Computed values

| formula | case | method | valence band maximum below the vacuum level [eV] |
|---|---|---|---|
| InGaAlAs3 | slab cut parallel to the (11-20) plane, ca. 8 Å thick, in the ordered crystal's own setting, outermost As sites occupied by N | PBE+D3 | 5.0 |
| tetragonal zirconia | (100) surface, film 5.4 angstroms in thickness | PBE | 5.0 |